{"compound": "reaction RuCp(CO)* → Ru(CO)* + (Cp)* on Ru(10-15)", "method": "harmonic transition-state theory on RPBE//rev-vdW-DF2", "log10 of the forward rate constant in s⁻¹ at 200 °C": 4.5, "log10 of the forward rate constant in s⁻¹ at 300 °C": 6.0, "log10 of the forward rate constant in s⁻¹ at 400 °C": 7.1, "log10 of the reverse rate constant in s⁻¹ at 300 °C, per site at unit coverages": 7.1}
{"compound": "dissociation of adsorbed acac into adsorbed CH3CCHC(CH3)O and O on Mo(110)", "system": "acac: acetylacetonate", "method": "harmonic transition-state theory on optB88-vdW//rev-vdW-DF2", "remark": "the same calculation in rev-vdW-DF2 missed its lab check on barriers", "log10 of the forward rate constant in s⁻¹ at 200 °C": 9.4, "log10 of the forward rate constant in s⁻¹ at 300 °C": 10.1, "log10 of the forward rate constant in s⁻¹ at 400 °C": 10.6, "log10 of the reverse rate constant in s⁻¹ at 300 °C, per site at unit coverages": -5.2}
{"compound": "the reaction CHC(C)O* → CCO* + CH* on Rh(211)", "method": "harmonic transition-state theory on rev-vdW-DF2", "remark": "this method missed its lab check on barriers", "log10 of the forward rate constant in s⁻¹ at 200 °C": 4.3, "log10 of the forward rate constant in s⁻¹ at 300 °C": 5.9, "log10 of the forward rate constant in s⁻¹ at 400 °C": 7.1, "log10 of the reverse rate constant in s⁻¹ at 300 °C, per site at unit coverages": 0.7}
{"compound": "scission of surface-bound CHC(O)O into surface-bound CO2 and CH on Ir(111)", "method": "harmonic transition-state theory on optB88-vdW//rev-vdW-DF2", "remark": "the same calculation in rev-vdW-DF2 missed its lab check on barriers", "log10 of the forward rate constant in s⁻¹ at 200 °C": 7.2, "log10 of the forward rate constant in s⁻¹ at 300 °C": 8.3, "log10 of the forward rate constant in s⁻¹ at 400 °C": 9.1, "log10 of the reverse rate constant in s⁻¹ at 300 °C, per site at unit coverages": -0.6}